Calculations on the (110) surface of Y2ScZn in P4mm (7.3 Å film) with r2SCAN meta-GGA yield an electronic density of states near the Fermi level (within about 0.2 eV) of 1.633 states/eV per atom. Calculations on a Cu₄MgCa₂(101) slab in I4/mcm (6.0 Å film) with HSE06 hybrid DFT (remark: doubtful) yield an electronic density of states near the Fermi level (within about 0.2 eV) of 0.323 states/eV per atom. Calculations on a CuAuYMg(110) slab in F4̄3m (7.1 Å film) with GGA-PBEsol (remark: doubtful) yield an electronic density of states near the Fermi level (within about 0.2 eV) of 0.530 states/eV per atom. Calculations on a 2D form of V₂PdS₂Se₄ in C2/m (1 layer) with optPBE-vdW yield an electronic density of states near the Fermi level (within about 0.2 eV) of 0.265 states/eV per atom.